CsSnTe2 [I4/mcm, no. 140] / r2SCAN+rVV10 / volume: 39.1 Å³/atom
In2HfSe3 [C2/m, no. 12] / r2SCAN+rVV10 / energy of formation: -0.90 eV/atom
Sr2PtAuC8 [P-6m2, no. 187] / r2SCAN / net moment: 0.00 μB/atom
Y12AuTa3O28 [P2] / r2SCANh / volume: 13.2 Å³/atom
monoclinic barium bismuthate [C2/m, no. 12] / r2SCAN / shear modulus: 46 GPa / Young's modulus: 123 GPa
LaY7O12 [C2/c, no. 15] / r2SCAN / calculated least direct gap: 4.65 eV
Li2BeNb2O5 [R3m, no. 160] / r2SCAN / density: 5.29 g/cm³ / energy above competing phases: 47 meV/atom / cohesive energy: 6.04 eV/atom
PaCo2Si2 [I4/mmm, no. 139] / r2SCAN / net moment: 0.23 μB/atom
CsCu5AuP2 [P4/mmm, no. 123] / r2SCAN / energy of formation: -0.23 eV/atom
Sc2TiWN5H(120) surface [P1, no. 1] / r2SCAN / surface energy: 1.29 J/m2
Na2ScInS4 [R-3m, no. 166] / G₀W₀@r2SCAN (with r2SCAN's spin-orbit coupling added) / calculated least direct gap by G0W0 with spin-orbit coupling: 3.87 eV / calculated excess of the least direct gap over the band gap by G0W0 with spin-orbit coupling: 0.35 eV
Cu6TeS2 [Fd-3m, no. 227], element: Cu, temperature: 600, vacancies: 0 / PET-MAD corrected by r2SCAN+rVV10, by classical dynamics / log tracer diffusion coefficient of Cu (or its upper limit) at 600 K in the perfect crystal: -4.83 log₁₀ of cm²/s / log10 of Cu's ionic conductivity (or its upper limit) at 600 K in the perfect crystal, in dynamics under a potential corrected by DFT: 0.57 S/cm / activation energy of Cu's diffusion in the perfect crystal, in dynamics under a potential corrected by DFT: 0.16 eV